First-principles data

According to harmonic transition-state theory on rev-vdW-DF2, the reaction cyclo[CH2CH2CHCHCH]* → CpH* + H* on N-terminated ε-TaN(10-11) (remark: this method missed its lab check on barriers; the barrier may be too low, as DFT didn't follow the whole path) has a log10 k_f(200 °C) in s⁻¹ of 5.6, a log10 k_f(300 °C) in s⁻¹ of 7.0, a log10 k_f(400 °C) in s⁻¹ of 8.0 and a log10 of the backward rate constant in site⁻¹ s⁻¹ at 300 °C and unit coverages of -0.8.
According to harmonic transition-state theory on r2SCAN+rVV10//rev-vdW-DF2, Co(PF2)(PF3)* → Co(PF2)* + PF3* on Al/Co-terminated CoAl(110) (remark: the same calculation in rev-vdW-DF2 missed its lab check on barriers; the saddle has no imaginary mode on a rigid slab; the energy of spin polarization is rev-vdW-DF2's; may be too high, as its change with spin is borrowed; an earlier saddle may be higher; the slab's lower magnetic state isn't used) has a log10 k_f(200 °C) in s⁻¹ of 12.3, a log10 k_f(300 °C) in s⁻¹ of 12.3 and a log10 k_f(400 °C) in s⁻¹ of 12.3.